Simulation summary

r2SCAN+rVV10 predicts that Cd4Bi2O [I4/mmm] (remark: doubtful: it includes the strain energy of another functional's geometry) has a formation energy of -0.21 eV per atom.
DFT-PBEsol predicts that ZrAgGe2 [P4/nmm, #129] has a formation energy of -0.47 eV per atom.
LAK predicts that LiIr2NaO6 [R3, #146] (remark: doubtful: it includes the strain energy of another functional's geometry) has a formation energy of -1.24 eV per atom.
DFT-PBEsol gives Co2Pd2GaSb [P-6m2, #187] a formation energy of -0.23 eV per atom.
SevenNet-l3i5 (machine-learned potential) predicts that In2Si2S5O [Cm, #8] has a formation energy of -0.72 eV per atom.
hybrid DFT (HSE06) predicts that Nb3S2Te4 [P3m1] (remark: doubtful: it includes the strain energy of another functional's geometry) has a formation energy of -0.69 eV per atom.
hybrid DFT (HSE06) gives CsAg2P [I4_1/amd, #141] (remark: doubtful: it includes the strain energy of another functional's geometry) a formation energy of -0.21 eV per atom.
DFT-PBEsol gives BiAsO4 [I41/a] a formation energy of -1.39 eV per atom. As measured, BiAsO4 (phase not stated) has a formation enthalpy of -795.21 kJ/mol, or -1.3736 eV/atom (298.15 K).
PET-MAD-S 1.6 (machine-learned potential) gives In3Ga5Sb5As3 [Pmm2, #25] a formation energy of -0.27 eV per atom.
hybrid DFT (HSE06) predicts that Ag4AlGa3Te8 [C2, #5] has a formation energy of -0.43 eV per atom.
r2SCAN-L predicts that Al3Y3AgCuHg [P-6] (remark: doubtful: it includes the strain energy of another functional's geometry) has a formation energy of -0.46 eV per atom.
DFT-PBEsol gives BaCuSb [P6_3/mmc, #194] a formation energy of -0.71 eV per atom.
DFT-PBEsol predicts that Sc4CuAuAg6 [I4mm] has a formation energy of -0.39 eV per atom.
DFT (r2SCAN) gives NbCr5 [Cmmm] (remark: doubtful: a missing or small moment may come from starting with too little spin, or none) a formation energy of 0.32 eV per atom.
AM05 gives CaBF5 [Pmn2_1, #31] (remark: doubtful: it includes the strain energy of another functional's geometry) a formation energy of -3.19 eV per atom.
rSCAN gives MoRu [R-3m, #166] a formation energy of 0.15 eV per atom.
PET-OMAD-S (machine-learned potential) gives LiIn2Se3I [Cm, #8] a formation energy of -0.72 eV per atom.
DFT (r2SCAN) predicts that LiNbRhTl [F-43m, #216] has a formation energy of -0.23 eV per atom.
DFT-PBEsol gives BaAg2Ga3 [P6/mmm, #191] a formation energy of -0.31 eV per atom.
r2SCAN+rVV10 gives Cr8Ni [I4/mmm, #139] a formation energy of 0.32 eV per atom.
DFT (r2SCAN) gives Fe5Hg [Cmmm, #65] a formation energy of 0.21 eV per atom.
hybrid DFT (HSE06) predicts that Th4N2Sb2SO [C222, #21] has a formation energy of -1.88 eV per atom.
MACE-MPA-0+D3(BJ) (machine-learned potential) predicts that LiSrHfNbO6 [F-43m, #216] has a formation energy of -3.05 eV per atom.
rVV10 gives MoS3 [Cmcm, #63] a formation energy of -0.33 eV per atom. In the lab, MoS3 (phase not stated) shows a formation enthalpy of -61.2 kcal/mol (298 K).